formula	space group	case	theory	remark	result	lab value
B3 Ca4 O10 Sm1	Cm	neutral B vacancy (VB) (site 1 of 2), 36-atom cell, from the pure elements	PBEsol	-	ΔEf 8.36 eV	-
Mo3 Ti4	-	(10-11) thin film, about 11 Å thick ({433} on the underlying cubic axes)	PBEsol	-	electron work function 3.30 eV	-
orthorhombic Ti3Sn	-	-	SOGGA11	-	calculated Eg 0.00 eV	-
Pb4 S2 Se1 Te1	Cmmm	-	r2SCAN	-	mean atomic volume 29.5 Å^3/atom	-
Ru1 Sc1 Ta2	Immm	(010) surface plane, 9.0 Å film	HSE06	-	density of states N(E) averaged over approximately EF ± 0.2 eV 0.662 states/eV per atom	-
S1 Sc1	P63/mmc	(11-20) surface plane, 7.2 Å film	PET-MAD-S 1.6 (machine-learned potential)	-	surface energy σ 1.21 J m-2	-
Ag1 F4 Mg1	P21/c	(001) surface plane, 8.1 Å film	HSE12	doubtful: it includes the strain energy of another functional's geometry	surface energy σ 0.45 J m-2	-
RhAs2	P21/c	(001) surface, 5.6 Å film	PBEsol	-	calculated Eg 0.00 eV	bulk RhAs2 (P21/c): optical gap = 1.15 eV (300 K, direct)
N1 O1 P1	I212121	neutral N vacancy (VN), 48-atom cell	HSE06	-	mean outward NN displacement Δr around the defect -0.018 Å; max. displacement of host atoms 0.094 Å	-
Cl2 F2 La2 Se1	R-3m	-	r2SCAN+rVV10	-	orientationally averaged effective hole mass (harmonic average) 0.971 m0	-
Br18 Mg3 Mn1 Sn2	P-1	-	mBEEF	-	maximum site-projected spin moment 3.347 Bohr magnetons	-
B3 In1 N4	P3m1	-	PBEsol	-	mean atomic volume 7.9 Å^3/atom	-
Al5 Ga1 Sr4	Amm2	-	r2SCAN	-	bulk elastic modulus 37 GPa	-
P2 Ru3 Ti1	Pmc21	(010) surface plane, 13.6 Å film	r2SCAN	-	density of states N(E) averaged over approximately EF ± 0.2 eV 0.425 states/eV per atom	-
Au2 Ga2 Sn1	P63/mmc	-	rev-vdW-DF2	doubtful: it includes the strain energy of another functional's geometry	ΔHf -0.21 eV/atom	-
Ge1 Si5 W3	Fmm2	In-for-Si substitution (InSi) (next to 1 Ge, 4 Si and 5 W), 1 in 15	r2SCAN+D3(BJ)	doubtful: it includes the strain energy of another functional's geometry	energy of substitution 2.29 eV	-
Al8 Cu4 Zr1	C2/m	Ga-for-Al substitution (GaAl) (12-fold site), 1 in 16	PET-OMAD-S (machine-learned potential)	-	energy of substitution 0.14 eV	-
Li1 Na1 Rb2 Te2	P-4m2	neutral Na antisite on the Li site (NaLi), 24-atom cell, from the pure elements	HSE06	doubtful: it includes the strain energy of another functional's geometry	ΔEf 0.11 eV	-
N3 Nb2 Ti1	P-6m2	(11-20) surface plane, 5.8 Å film	HSE06	doubtful: it includes the strain energy of another functional's geometry	surface energy σ 2.91 J m-2	-
Hf3 N6 Ta1 Ti2	C2/m	(010) surface plane, 14.0 Å film	r2SCAN	-	calculated Eg 0.00 eV	-
S3 Se2 Te1 Zn6	C222	neutral S vacancy (VS) (site 1 of 2), 24-atom cell	HSE06	-	mean outward NN displacement Δr around the defect -0.035 Å; max. displacement of host atoms 0.704 Å	-
N1 Sc2 Sn1	-	(11-20) thin film, about 10 Å thick (on the ordered crystal's own axes)	r2SCAN	-	electron work function 3.08 eV	-
Au1 Ga1	Pnma	(110) surface plane, 9.3 Å film	LDA	doubtful: it includes the strain energy of another functional's geometry	surface energy σ 1.15 J m-2	-
wurtz-kesterite Li2CoSnS4	-	Fe-for-Co substitution (FeCo), 1 in 4	HSE06	-	energy of substitution 0.15 eV	-